Computed values

compound	case	functional	remark	surface reaction energy ΔE, each adsorbate in its own cell [eV]
N2H4(ads) → NH2NH(ads) + H(ads) on Ru(10-15) with 2.2 nm⁻² of preadsorbed trimethylenemethane	1.35 nm² cell, tmm: trimethylenemethane	RPBE//rev-vdW-DF2	not checked against measurements; the layer rearranges into a lower form than its reference; the layer has a lower arrangement that the search missed; the search may have missed a lower arrangement of the layer	-0.28
reaction Si2H6* → 2 SiH3* on Si-terminated IrSi(011) (axes b < a < c) precovered with 4.4 PF3 per nm²	A = 1.57 nm²	optB88-vdW//rev-vdW-DF2	not checked against measurements; an adsorbed state may be short-lived	-0.52
surface step SiH4* + Cl* → SiH3* + HCl* on the Si-terminated Mo3Si(110) surface carrying 8.9 preadsorbed Cl per nm²	A = 1.35 nm²	rev-vdW-DF2	not checked against measurements; the layer rearranges into a higher form than its reference, and a lower one may exist	0.45
reaction Al(CH3)2(Cp)* → Al(CH3)2* + (Cp)* on Al/Cu-terminated θ-CuAl2(101)	-	r2SCAN+rVV10//rev-vdW-DF2	this method puts whole depositions too far uphill	-0.12
SiI3CH3* dissociation to SiI2CH3* and I* on C54-phase TiSi2(131) with mixed Si/Ti termination (indexed with a < b < c)	-	RPBE//rev-vdW-DF2	not checked against measurements; an adsorbate has partly split	-1.43
reaction NH3* + F* → NH2* + HF* on Mo/Si-terminated tetragonal MoSi2(110)	-	r2SCAN+rVV10//rev-vdW-DF2	not checked against measurements	1.00
surface reaction HCOOH* → HCO* + OH* on Rh(111) precovered with 1.9 (EtCp)/nm²	A = 1.57 nm²	r2SCAN+rVV10//rev-vdW-DF2	not checked against measurements; the slab's lower magnetic state isn't used	-0.37
reaction Al(Me-amd)Cl* → Al(Me-amd)* + Cl* on Al-terminated Ni2Al3(10-11)	Me-amd: N,N'-dimethylacetamidinate	RPBE//rev-vdW-DF2	this method puts whole depositions too far uphill	0.42